LDA on r2SCAN+rVV10 geometries run on freestanding (110)-oriented HfO2 thin film 8 cation layers thick, cut from the ferroelectric orthorhombic Pca2_1 phase, top and bottom surfaces each with 2 adsorbed H2O per 36 Å² cell, polar direction c (remark: not checked against measurements; sensitive to the arrangement of H) finished: absolute electrostatic potential energy difference between the vacuum regions on either side of the slab = 0.01 eV
r2SCAN+rVV10 run on a free-standing (001) film of 8 cation layers cut from tetragonal (P42/nmc) ZrO2, indexed on a 3.6 × 3.6 × 5.2 Å cell, with 2 H2O taken up on each face per 26 Å² cell (remark: not checked against measurements; it may have no barrier to the lower form; sensitive to the arrangement of H; only metastable) finished: absolute electrostatic potential energy difference between the vacuum regions on either side of the slab = 0.01 eV, ionization energy shift with respect to the bare film (referenced to the bulk band edge, average of both faces) = -1.29 eV